monoclinic bismuth cobalt tin oxide (Bi2CoSnO6) [P21/c] was studied in r²SCAN+U+rVV10, where its formation energy equals -1.5 eV/atom.